Simulation summary

## gas-phase dissociative electron attachment e⁻ + Hf(tBu)Cl3 → HfCl3⁻ + tBu
PBE0-D3(BJ)//ωB97X-D3(BJ) results
remark: not checked against measurements
reaction threshold energy from thermochemistry at 0 K: 1.65 eV

## dissociative electron ionisation of an isolated GeH(SiH₃) molecule into Ge(SiH₃)⁺, atomic hydrogen and 2 outgoing electrons
CCSD(T)//ωB97X-D3(BJ) results
remark: not checked against measurements
reaction threshold energy from thermochemistry at 0 K: 10.42 eV

## dissociative electron ionisation of isolated Ta(GeH₃)Cl₄ (products: TaCl₄, GeH₃⁺, 2 e⁻)
r2SCAN-D4//ωB97X-D3(BJ) results
remark: not checked against measurements
reaction threshold energy from thermochemistry at 0 K: 9.95 eV

## the gas-phase dissociative electron attachment e⁻ + SiClBr2 → SiBr2⁻ + Cl
r2SCAN-D4//ωB97X-D3(BJ) results
remark: not checked against measurements
reaction threshold energy from thermochemistry at 0 K: 1.55 eV

## the gas-phase dissociative ionization e⁻ + PbO → Pb + O⁺ + 2 e⁻
ωB97M-V//ωB97X-D3(BJ) results
remark: not checked against measurements; an atom's spin-orbit lowering may be too small
reaction threshold energy from thermochemistry at 0 K: 17.66 eV

## gas-phase dissociative electron attachment e⁻ + InH(NEtMe) → InH + NEtMe⁻
B2GP-PLYP-D3(BJ)//ωB97X-D3(BJ) results
remark: not checked against measurements
reaction threshold energy from thermochemistry at 0 K: 0.55 eV

## CClBr₂⁻ + H dissociation channel of electron attachment to an isolated CHClBr₂ molecule
B2GP-PLYP-D3(BJ)//ωB97X-D3(BJ) results
remark: not checked against measurements
reaction threshold energy from thermochemistry at 0 K: 1.72 eV

## the gas-phase dissociative ionization e⁻ + PH2(vinyl) → PH2 + C2H3⁺ + 2 e⁻
ωB97M-V//ωB97X-D3(BJ) results
remark: not checked against measurements
reaction threshold energy from thermochemistry at 0 K: 11.93 eV

## ion-pair production in the gas phase (e + Rh(CO)₄ → CO⁺ + Rh(CO)₃⁻ + e)
B2GP-PLYP-D3(BJ)//ωB97X-D3(BJ) results
remark: not checked against measurements
reaction threshold energy from thermochemistry at 0 K: 12.37 eV

## the gas-phase dissociative ionization e⁻ + HfCl2Br → HfClBr⁺ + Cl + 2 e⁻
ωB97M-V//ωB97X-D3(BJ) results
remark: not checked against measurements
reaction threshold energy from thermochemistry at 0 K: 12.66 eV

## gas-phase dissociative ionization e⁻ + SiH2(OMe)2 → SiH(OMe)2 + H⁺ + 2 e⁻
B2GP-PLYP-D3(BJ)//ωB97X-D3(BJ) results
remark: not checked against measurements
reaction threshold energy from thermochemistry at 0 K: 17.52 eV

## the gas-phase dissociative ionization e⁻ + WCl(NH2) → W(NH2) + Cl⁺ + 2 e⁻
CCSD(T)//ωB97X-D3(BJ) results
remark: not checked against measurements; a ground state's spin is unsure
reaction threshold energy from thermochemistry at 0 K: 17.42 eV